DFT results

[r2SCAN+rVV10] BiScS₃ (space group R3c): shear modulus = 27 GPa, elastic modulus = 71 GPa
[r2SCANh] Tb₃GaO₆ (space group Cmc2₁): mass per unit volume = 7.98 g/cm^3, energy relative to the most stable decomposition products = -6 meV atom⁻¹